Simulation summary

We ran rev-vdW-DF2 on the surface reaction MoOF4(ads) + H(ads) → MoOF3(ads) + HF(ads) on Mo(110) (remark: the saddle is only one stage's, and another may be higher; DFT didn't follow the whole path) and found that its r(Mo···F) of the scissile bond in the transition structure is 2.18 Å, its transition-state F–H distance for the bond being formed is 1.13 Å, its TS imaginary mode frequency with a frozen slab (absolute value) is 625 cm-1, its net Bader charge on the adsorbate in the activated complex is -1.95 e and its zero-point vibrational energy correction to the forward reaction barrier is -0.07 eV.